Calculated properties

r2SCAN+rVV10 predicts that the reaction [C2H4S2]H* + Ru(EtCp)2 → [C2H4S2]Ru(EtCp)* + EtCpH (Ru(EtCp)2 = bis(ethylcyclopentadienyl)ruthenium) at a full inhibitor layer of 1,2-ethanedithiol (bound by ethanedithiol → C2H5S2* + ½ H2; 3.4 per nm²) on clean (100) surface of TiN (1.78 nm² supercell) (remark: an unconfirmed saddle; other bonds change too; the reference layer relaxed to a lower form) has a dTS(H–C), reacting atoms of 1.48 Å, a dTS(Ru–S), reacting atoms of 2.37 Å, a dTS(S–H), reacting atoms of 1.56 Å, a transition-state Ru···C separation, minimum of 5 reacting pairs of 2.12 Å and a longest of 5 reacting Ru–C distances in the TS geometry of 3.09 Å.

r2SCAN+rVV10 predicts that the reaction Ru(tmm)(CO)3 → C7H5O3Ru* + H* (by C-H scission; Ru(tmm)(CO)3 = tricarbonyl(trimethylenemethane)ruthenium) at a full inhibitor layer of benzoic acid (bound by PhCOOH → C7H5O2* + ½ H2; 1.9 per nm²) on pristine Ru(0001) (1.57 nm² supercell) (remark: not checked against measurements; the inhibitors move aside, over an unknown barrier) has an apparent barrier (transition state vs. separated reactants) of 1.25 eV, a transition-state destabilization by the inhibitor (positive if raised), inhibited minus uninhibited surface at their respective best sites of 4.89 eV and a reaction energy with the products still adsorbed, referenced to the separated reactants of 0.88 eV.

transition-state theory on optB88-vdW//r2SCAN+rVV10 gives the reaction O-[C3H9Si]* + SiH2I2 → O-SiH2I* + [C3H9Si]I at a full inhibitor layer of (dimethylamino)trimethylsilane (bound by SiMe3(NMe2) + H* → SiC3H9* + C2H7N; 2.8 per nm²) on OH-terminated amorphous SiO₂ (4.1 OH nm⁻²) (cell footprint 1.45 nm², gas pressure set to 10 Pa) (remark: not checked against measurements; one patch of a glass that a learned potential made; the slab has a lower form; with estimated vibrations) a log10 of the net rate per site in s⁻¹ at 250 °C, for this reaction in the absence of competing ones of -17.6, a log10 of the net rate per site in s⁻¹ at 400 °C, for this reaction in the absence of competing ones of -13.9 and a log10 of the net rate per site in s⁻¹ at 550 °C, for this reaction in the absence of competing ones of -11.5.

transition-state theory on HSE06-D3(BJ)//r2SCAN+rVV10 predicts that the reaction O-H* + SiH3(nBu) → O-SiH2(nBu)* + H2 (SiH3(nBu) = butylsilane) on OH-terminated amorphous HfO₂ (6.7 OH nm⁻²) (cell footprint 1.19 nm², gas pressure set to 10 Pa) (remark: r2SCAN+rVV10 missed its lab check on sticking probabilities; a lower path may exist; one patch of a glass that a learned potential made) has a log10 of the net rate per site in s⁻¹ at 150 °C, for this reaction in the absence of competing ones of -4.0, a log10 of the net rate per site in s⁻¹ at 250 °C, for this reaction in the absence of competing ones of -3.6, a log10 of the net rate per site in s⁻¹ at 350 °C, for this reaction in the absence of competing ones of -3.4 and a log10 of the net rate per site in s⁻¹ at 450 °C, for this reaction in the absence of competing ones of -3.2.